r2SCAN meta-GGA gives the (001) surface of FeCoP (space group Pnma) a surface energy of 2.0 J/m2.
r2SCAN meta-GGA gives the (11-20) surface of hexagonal Sr3CoN3 (space group P63/m, no. 176) a surface energy of 0.8 J/m2.
RPBE gives the (2 1 0) surface of orthorhombic ScRhAl (space group Pnma, no. 62) an adsorption energy of H by RPBE of -0.438 eV, an adsorption energy of CO by RPBE of -1.38 eV and an adsorption energy of H less that of CO by RPBE of 0.95 eV.
r²SCAN+rVV10 gives the (1 0 3) surface of tetragonal ordered Mg0.25Zn0.75Te (space group I-42m, no. 121) a surface energy of 0.6 J/m2.